ωB97M-V//r2SCAN+rVV10 run on α-cristobalite SiO2(101) with single silanols (one OH per surface Si) at 4.9 per nm², reaction O-Hf(C5H5)2Me* + H2O → O-Hf(C5H5)2(OH)* + CH4 (co-reactant's ligand exchange; following O-H* + HfCp2Me2 → O-Hf(C5H5)2Me* + CH4; the grafted Hf is bonded to one O of the surface), surface cell area 1.63 nm² (remark: r2SCAN+rVV10 missed its lab check on barriers; the saddle may be that of another motion) finished: barrier height referenced to the adsorbed state = 1.12 eV, ETS relative to separated reactants = 0.52 eV, Eb,rev referenced to the adsorbed products = 2.43 eV